polar o-Hf₀.₅Zr₀.₅O₂ with 3.12% of the cations replaced by Sr and 1.56% of the O sites left vacant as compensation, (111) film at -1% biaxial strain, one quasi-random Zr16Hf15SrO63 cell, single domain, axis 1 the long one and 3 along the polarization as counted from fluorite / DFT-LDA (remark: not checked against measurements) / piezoelectric constant d33,f of a clamped film (along its normal) -2.92 pm/V
polar o-Hf₀.₅Zr₀.₅O₂ with 12.5% of the cations replaced by Y and 3.12% of the O sites left vacant as compensation, (001) film at -2% biaxial strain, one quasi-random Hf14Zr14Y4O62 cell, single domain, axis 1 the long one and 3 along the polarization as counted from fluorite / r2SCAN+rVV10 (remark: not checked against measurements) / piezoelectric constant d33,f of a clamped film (along its normal) -0.53 pm/V
w-GaN:La with La at 16.7% of cation sites, (0001) film at +3% biaxial strain, one quasi-random Ga40La8N48 cell, single domain / r²SCAN (remark: the same calculation in r2SCAN+rVV10 missed its lab check) / piezoelectric constant d33,f of a clamped film (along its normal) 4.69 pm/V
w-AlN:B with B at 16.7% of cation sites, (0001) film at +1% biaxial strain, one quasi-random Al40B8N48 cell, single domain / GGA-PBEsol (remark: the same calculation in r2SCAN+rVV10 missed its lab check) / piezoelectric constant d33,f of a clamped film (along its normal) 4.69 pm/V
polar orthorhombic (Pca21) HfO2 with Al on 12.5% of the cation sites, Ce on 6.25% of the cation sites and compensating vacancies on 3.12% of the O sites, stress-free, one quasi-random Hf26Al4Ce2O62 cell, single domain, axis 1 the long one and 3 along the polarization as counted from fluorite / r2SCAN+rVV10 (remark: not checked against measurements) / piezoelectric constant d33,f of a clamped film (along c) -7.31 pm/V
polar o-HfO₂ with 6.25% of the cations replaced by Gd and 1.56% of the O sites left vacant as compensation, (111) film at +1% biaxial strain, one quasi-random Hf30Gd2O63 cell, single domain, axis 1 the long one and 3 along the polarization as counted from fluorite / DFT-LDA (remark: not checked against measurements) / piezoelectric constant d33,f of a clamped film (along its normal) -0.85 pm/V
polar orthorhombic (Pca21) ZrO2 with Y on 6.25% of the cation sites and compensating vacancies on 1.56% of the O sites, (001) film at -1% biaxial strain, one quasi-random Zr30Y2O63 cell, single domain, axis 1 the long one and 3 along the polarization as counted from fluorite / DFT-LDA (remark: not checked against measurements) / piezoelectric constant d33,f of a clamped film (along its normal) -3.56 pm/V
polar o-ZrO₂ with 3.12% of the cations replaced by Sr and 1.56% of the O sites left vacant as compensation, (111) film at +2% biaxial strain, one quasi-random Zr31SrO63 cell, single domain, axis 1 the long one and 3 along the polarization as counted from fluorite / DFT-LDA (remark: not checked against measurements) / piezoelectric constant d33,f of a clamped film (along its normal) 0.50 pm/V
polar o-HfO₂ with 3.12% of the cations replaced by Be and 1.56% of the O sites left vacant as compensation, (111) film at +2% biaxial strain, one quasi-random Hf31BeO63 cell, single domain, axis 1 the long one and 3 along the polarization as counted from fluorite / r²SCAN (remark: not checked against measurements) / piezoelectric constant d33,f of a clamped film (along its normal) -0.19 pm/V
polar orthorhombic (Pca21) HfO₂ with Ce on 12.5% of the cation sites, (001) film at 0% biaxial strain, one quasi-random Hf28Ce4O64 cell, single domain, axis 1 the long one and 3 along the polarization as counted from fluorite / GGA-PBEsol (remark: not checked against measurements) / piezoelectric constant d33,f of a clamped film (along its normal) -3.90 pm/V
polar orthorhombic (Pca21) Hf0.5Zr0.5O2 with Ca on 3.12% of the cation sites and compensating vacancies on 1.56% of the O sites, (001) film at -2% biaxial strain, one quasi-random Zr16Hf15CaO63 cell, single domain, axis 1 the long one and 3 along the polarization as counted from fluorite / r²SCAN (remark: not checked against measurements; functionals disagree widely) / piezoelectric constant d33,f of a clamped film (along its normal) -1.40 pm/V
Ca and Hf co-doped wurtzite AlN (8.33% and 8.33% of cation sites, respectively), (0001) film at -1% biaxial strain, one quasi-random Al40Ca4Hf4N48 cell, single domain / GGA-PBEsol (remark: the same calculation in r2SCAN+rVV10 missed its lab check) / piezoelectric constant d33,f of a clamped film (along its normal) 5.44 pm/V
w-AlN:Sc with Sc at 25% of cation sites, (0001) film at -1% biaxial strain, one quasi-random Al36Sc12N48 cell, single domain / DFT-LDA (remark: not checked against measurements) / piezoelectric constant d33,f of a clamped film (along its normal) 8.34 pm/V
polar o-HfO₂ with 3.12% of the cations replaced by Ba and 1.56% of the O sites left vacant as compensation, (111) film at -3% biaxial strain, one quasi-random Hf31BaO63 cell, single domain, axis 1 the long one and 3 along the polarization as counted from fluorite / r²SCAN (remark: not checked against measurements) / piezoelectric constant d33,f of a clamped film (along its normal) -4.39 pm/V
polar o-Hf₀.₅Zr₀.₅O₂ with 6.25% of the cations replaced by Mg and 3.12% of the O sites left vacant as compensation, (001) film at +2% biaxial strain, one quasi-random Hf15Zr15Mg2O62 cell, single domain, axis 1 the long one and 3 along the polarization as counted from fluorite / r2SCAN+rVV10 (remark: not checked against measurements) / piezoelectric constant d33,f of a clamped film (along its normal) -3.90 pm/V
Mg and Hf co-doped wurtzite GaN (16.7% and 16.7% of cation sites, respectively), (0001) film at -2% biaxial strain, one quasi-random Ga32Mg8Hf8N48 cell, single domain / DFT-LDA (remark: the same calculation in r2SCAN+rVV10 missed its lab check) / piezoelectric constant d33,f of a clamped film (along its normal) 3.69 pm/V